GaAlN2 (P3m1) by DFT (LDA) => formation enthalpy -1.19 eV/atom
Mg<sub>4</sub>CdZnO<sub>6</sub> (P2/m) by WC (remark: doubtful: it includes the strain energy of another functional's geometry) => formation enthalpy -2.21 eV/atom
Ti4MoN5 (R-3m) by DFT-PBEsol (remark: doubtful: it includes the strain energy of another functional's geometry) => formation enthalpy -1.84 eV/atom
Ru<sub>6</sub>GaSn (P-6m2) by DFT-PBEsol => formation enthalpy 0.16 eV/atom
Na<sub>2</sub>Hf<sub>3</sub>Cl<sub>8</sub> (R-3m) by DFT-PBEsol => formation enthalpy -1.74 eV/atom
WO<sub>3</sub> (tungsten trioxide) (P2<sub>1</sub>/c) by DFT (LDA) => formation enthalpy -2.49 eV/atom [observed: WO3 (monoclinic, P21/c): formation enthalpy -842.7 kJ/mol (298 K)]
GaB3N2As2 (P3m1) by PET-OMAD-S (machine-learned potential) => formation enthalpy -0.05 eV/atom
Ti<sub>4</sub>Fe<sub>2</sub>In<sub>5</sub> (P2/m) by DFT-PBE => formation enthalpy -0.21 eV/atom
YTaP2Cl2 (R-3m) by PET-OMat-S (machine-learned potential) => formation enthalpy -0.65 eV/atom
CaCo<sub>2</sub>SnO<sub>6</sub> (R32) by DFT-r2SCAN (remark: doubtful: it includes the strain energy of another functional's geometry) => formation enthalpy -1.71 eV/atom
CuGeO2 (P4/nmm) by MACE-MPA-0 (machine-learned potential) (remark: doubtful: it includes the strain energy of another functional's geometry) => formation enthalpy -0.87 eV/atom
Be<sub>12</sub>Ta (I4/mmm) by r2SCAN+rVV10 (remark: doubtful: it includes the strain energy of another functional's geometry) => formation enthalpy -0.15 eV/atom
CoAl<sub>5</sub> (P4/mmm) by MACE-MPA-0 (machine-learned potential) => formation enthalpy -0.19 eV/atom
Ge3Sn (P63mc) by DFT (LDA) => formation enthalpy 0.06 eV/atom
Mg<sub>2</sub>SSe (P3m1) by DFT-PBE => formation enthalpy -1.33 eV/atom
TiW2NbSi4 (Pmm2) by DFT-r2SCAN => formation enthalpy -0.19 eV/atom